First-principles data

| crystal | space group | theory | formation enthalpy [eV/atom] |
|---|---|---|---|
| PbMgSe2 | P3m1 | PBEsol | -0.71 |
| YGaN2 | I4_1/amd | PET-OMat-S (machine-learned potential) | -0.83 |